{"formula": "Ba3PaV2O9 (barium protactinium vanadium oxide)", "sg": "Cm, #8", "xc": "r2SCAN+U", "mean Bader basin volume (Ba) [Å³]": 21.6, "mean Bader basin volume (Pa) [Å³]": 14.8, "mean Bader basin volume (V) [Å³]": 7.5, "mean Bader basin volume (O) [Å³]": 12.8}
{"formula": "Ca-Ru-Zn compound Ca2Ru2Zn", "sg": "Immm, #71", "xc": "r2SCAN", "mean Bader basin volume (Ca) [Å³]": 14.4, "mean Bader basin volume (Ru) [Å³]": 27.2, "mean Bader basin volume (Zn) [Å³]": 19.8}